First-principles data

| Formula | System | Theory | Remark | Result |
|---|---|---|---|---|
| Sn diffusion along the Σ5(210)[001] STGB in fcc Rh | - | DFT (PBEsol) | the same calculation in r2SCAN missed its lab check | energy of Sn in the substitutional position above its ground-state configuration there 0.00 eV; energy of substitutional Sn paired with an Rh-site vacancy, relative to the lowest-energy Sn state there 0.42 eV; excess energy of interstitial or interstitialcy Sn over the most favorable Sn state there 1.17 eV |
| Sn atom migration along the coincidence-matched Rh(111)/TiN(111) heterointerface with Ti-terminated TiN | 16:13 lattice match, 13.9° rotation, strains of -0.4% and -0.4% in TiN | r2SCAN meta-GGA | this method missed its lab check; an idealized interface | energy of Sn in the substitutional position above its ground-state configuration there 0.00 eV |